Computed values

- MgRh4Zn2Ge (space group P4/mmm): PET-OMat-S (machine-learned potential) volume 14.1 Å³/atom
- MgPtPd4 (space group Cmmm): PBEsol volume 14.8 Å³/atom